With B2GP-PLYP-D3(BJ)//ωB97X-D3(BJ), we obtain for MoBr(CO)2 → Mo(CO)2 + Br (gas phase) (remark: not checked against measurements; a ground state's spin is unsure) a dissociation energy at 0 K of 3.63 eV.

With r2SCAN-D4//ωB97X-D3(BJ), we obtain for the gas-phase dissociation HfCl3(OPh) → HfCl2(OPh) + Cl (remark: not checked against measurements) a dissociation energy at 0 K of 5.28 eV.

Calculations on RuOCl3 → RuOCl2 + Cl (gas phase) with B2GP-PLYP-D3(BJ)//ωB97X-D3(BJ) (remark: not checked against measurements; a ground state's spin is unsure) yield a dissociation energy at 0 K of 2.30 eV.

Calculations on the gas-phase dissociation Ru(CO)3(thf) → Ru(CO)2(thf) + CO (thf: tetrahydrofuran) with PBE0-D3(BJ)//ωB97X-D3(BJ) (remark: not checked against measurements) yield a dissociation energy at 0 K of 1.73 eV.

With PBE0-D3(BJ)//ωB97X-D3(BJ), we obtain for the gas-phase dissociation Pt(C2H4)(CO)2 → Pt(C2H4)(CO) + CO (remark: not checked against measurements) a dissociation energy at 0 K of 1.53 eV.

Calculations on the gas-phase dissociation Ge(OH) → Ge + OH with ωB97M-V//ωB97X-D3(BJ) (remark: not checked against measurements; an atom's spin-orbit lowering may be too small) yield a dissociation energy at 0 K of 4.21 eV.

With PBE0-D3(BJ)//ωB97X-D3(BJ), we obtain for the fragmentation of MoS into molybdenum and sulfur atoms in the vapor phase (remark: not checked against measurements) a dissociation energy at 0 K of 3.68 eV.

With r2SCAN-D4//ωB97X-D3(BJ), we obtain for the gas-phase dissociation MnMe(CO)2 → MnMe(CO) + CO (remark: not checked against measurements; a structure keeps a stray imaginary mode) a dissociation energy at 0 K of 0.83 eV.

Calculations on BiOF → BiF + O (gas phase) with ωB97M-V//ωB97X-D3(BJ) (remark: not checked against measurements) yield a dissociation energy at 0 K of 3.46 eV.

With ωB97M-V//ωB97X-D3(BJ), we obtain for the gas-phase dissociation BCl2(OtBu) → BCl2 + OtBu (remark: not checked against measurements) a dissociation energy at 0 K of 5.89 eV.

Calculations on the gas-phase dissociation Ti(vinyl)4 → Ti(vinyl)3 + C2H3 with B2GP-PLYP-D3(BJ)//ωB97X-D3(BJ) (remark: not checked against measurements) yield a dissociation energy at 0 K of 2.84 eV.

Calculations on bond scission in a free CH2FCH2 molecule to form CH2F and CH2 (parent molecule: 2-fluoroethyl radical) with r2SCAN-D4//ωB97X-D3(BJ) (remark: not checked against measurements) yield a dissociation energy at 0 K of 4.07 eV.

Calculations on the gas-phase dissociation IrH(CO)2 → IrH(CO) + CO with B2GP-PLYP-D3(BJ)//ωB97X-D3(BJ) (remark: not checked against measurements) yield a dissociation energy at 0 K of 2.15 eV.

With ωB97M-V//ωB97X-D3(BJ), we obtain for SiHFBr2 → SiHBr2 + F (gas phase) (remark: not checked against measurements) a dissociation energy at 0 K of 6.52 eV.

Calculations on the gas-phase dissociation InMe2(SMe) → InMe2 + SMe with ωB97M-V//ωB97X-D3(BJ) (remark: not checked against measurements) yield a dissociation energy at 0 K of 3.14 eV.

Calculations on the gas-phase dissociation Ru(CO)(PMe3) → Ru(CO) + PMe3 with PBE0-D3(BJ)//ωB97X-D3(BJ) (remark: not checked against measurements; a ground state's spin is unsure) yield a dissociation energy at 0 K of 1.79 eV.

With ωB97M-V//ωB97X-D3(BJ), we obtain for GeH2Cl2 → GeHCl2 + H (gas phase) (remark: not checked against measurements) a dissociation energy at 0 K of 3.38 eV.

Calculations on the gas-phase dissociation Mo(CO)(CNMe) → Mo(CNMe) + CO (CNMe: methyl isocyanide) with CCSD(T)//ωB97X-D3(BJ) (remark: not checked against measurements; some of this molecule's thresholds have a large triples correction; a ground state's spin is unsure) yield a dissociation energy at 0 K of 1.50 eV.

With B2GP-PLYP-D3(BJ)//ωB97X-D3(BJ), we obtain for the gas-phase dissociation Te(OMe) → Te + OCH3 (remark: not checked against measurements) a dissociation energy at 0 K of 2.12 eV.

Calculations on the gas-phase dissociation SiCl(NMe2)3 → SiCl(NMe2)2 + NMe2 with B2GP-PLYP-D3(BJ)//ωB97X-D3(BJ) (remark: not checked against measurements) yield a dissociation energy at 0 K of 4.19 eV.

Calculations on the gas-phase dissociation GaMe3(OH2) → GaMe2(OH2) + CH3 with PBE0-D3(BJ)//ωB97X-D3(BJ) (remark: not checked against measurements) yield a dissociation energy at 0 K of 3.20 eV.

With B2GP-PLYP-D3(BJ)//ωB97X-D3(BJ), we obtain for the gas-phase dissociation Ti(NMe2)(OH) → Ti(NMe2) + OH (remark: not checked against measurements; a ground state's spin is unsure) a dissociation energy at 0 K of 5.31 eV.

With B2GP-PLYP-D3(BJ)//ωB97X-D3(BJ), we obtain for the gas-phase dissociation SiH2(iPr) → SiH(iPr) + H (remark: not checked against measurements) a dissociation energy at 0 K of 2.89 eV.

Calculations on bond scission in a free Ga(NCO)3 molecule to form Ga(NCO)2 and NCO with B2GP-PLYP-D3(BJ)//ωB97X-D3(BJ) (remark: not checked against measurements) yield a dissociation energy at 0 K of 4.35 eV.